Computed values

Mg₂ZnO₃ (P-3m1), +1% axial strain in the [0001] direction
functional: PBE
mean lateral strain ε_lat: -0.196 %

tungsten mononitride (WN) (P6₃/mmc), +2.25% axial strain in the [1-100] direction
functional: PBE
mean lateral strain ε_lat: -0.539 %

ZrSiC₂ (R3m), -0.8% axial strain in the [0001] direction
functional: PBEsol
mean lateral strain ε_lat: 0.212 %

ordered Ga₀.₅Al₀.₅N (R3m), +1.5% axial strain in the [11-20] direction
functional: PBEsol
mean lateral strain ε_lat: -0.381 %

ordered Sc₀.₅In₀.₅N (R-3m), -0.8% axial strain in the [0001] direction
functional: PBEsol
mean lateral strain ε_lat: 0.168 %

ordered Co₂Hf₀.₅Zr₀.₅Si₂ (P4/mmm), +1.2% axial strain in the [110] direction
functional: r2SCAN
mean lateral strain ε_lat: -0.267 %

CSiO₄ (I4₁md), +1.2% axial strain in the [110] direction
functional: r2SCAN
mean lateral strain ε_lat: -0.475 %

TaMo₂C₃ (P-6m2), -1.6% axial strain in the [0001] direction
functional: PBE
mean lateral strain ε_lat: 0.325 %